DFT results

The etch step *Y + *OH + HBr(g) → *Y-Br + H2O(g) (HBr turning OH into H2O; once the site has reacted with 1 HBr) on pristine bixbyite Y2O3(111) (supercell cross-section 1.94 nm²) was studied in r2SCAN+rVV10, where its final-state length of the newly formed Y–Br bond equals 2.95 angstrom.